Within PBEsol, rhombohedral barium lutetium oxide Ba3Lu4O9 (R32) (+2% biaxial strain parallel to (0001)) is found to have a direction-averaged in-plane stress σ_ip (positive for tension) of 4.966 GPa.
tetragonal ordered PbSe0.5Te0.5 (P4/nmm) ((001) in-plane biaxial strain of +2.4%, no out-of-plane cell relaxation) was studied in r2SCAN+rVV10, where its direction-averaged in-plane stress σ_ip (positive for tension) equals 2.825 GPa.